Computed values

Q: What does HSE06 give for monoclinic Cd2Sn3O8 [C2/m, monoclinic] (under an applied pressure of 6 GPa)?
A: The theoretical direct gap Eg,dir is 3.187 eV.

Q: What does HSE06 give for tetragonal Ag2HgGeTe4 [I-42m, tetragonal] (ε_biax = +0.5% in the (100) plane)?
A: The theoretical direct gap Eg,dir is 0.233 eV, the energy relative to the unstrained structure is 0.290 meV per atom and the half-trace of the in-plane stress tensor (compression negative) is 0.268 GPa.

Q: What does HSE06 give for Ca2ScO3Cl [P4/nmm] (on the lattice of Sr2ScO3Cl)?
A: The theoretical direct gap Eg,dir is 5.504 eV.

Task: estimate the HSE06 result for trigonal Sn2ZrS3Se3 [P3m1, trigonal] (under an applied pressure of 1 GPa).
Answer: theoretical direct gap Eg,dir 1.899 eV